First-principles data

formula & space group & theory & volume [Å³ per atom] \\
\hline
ordered ZnS₀.₇₅Se₀.₂₅ & #156 & WC & 19.9 \\
MgMn3Te4 & P-4m2 & PBEsol & 30.0 \\